Simulation summary

We ran BEEF-vdW on the Fe-Co-Zn compound FeCo5Zn2 [I4/mmm, #139] and found that its N(E) within ~0.2 eV of E_F is 0.843 states/eV per atom, its spin polarization near the Fermi level is -56.91 % and its maximum site-projected spin moment is 2.692 Bohr magnetons.

When ordered Cd0.4Hg0.6S0.4Se0.6 [Cm, #8] (ε_biax = -2.4% in the (100) plane) is calculated with N12, the volume is 26.9 Å^3/atom.